* HfO2(-111) (monoclinic, hydroxylated, 2.3 terminal OH + 2.3 bridging OH + 2.3 H2O per nm²), Cl atom (bonded to Hf of the surface; accepting an H bond from O; Cl-surface Hf 2.56 Å) of reacted Si2Cl6 (split into Cl4Si2 (on O) and 2 × Cl (on Hf)), 0.76 nm⁻² coverage: r2SCAN+rVV10 (remark: other products may be lower) length of the hydrogen bond accepted from oxygen, measured between H and the acceptor 2.48 angstrom, perpendicular height above the outermost heavy atom of the adsorbate-free substrate 0.6 angstrom